Calculated properties

formula, space group, theory, result
MoSr2BaN4, "Pmn21, No. 31", r2SCAN meta-GGA, hole effective mass along the a axis 1.1 m₀; c-axis hole effective mass 3.9 m₀; hole mass along the b-axis 11 m₀
SiO2 (silicon dioxide), "I-42d, No. 122", r2SCAN meta-GGA, mh (∥ ab) 4.8 m₀; c-axis hole effective mass 3.7 m₀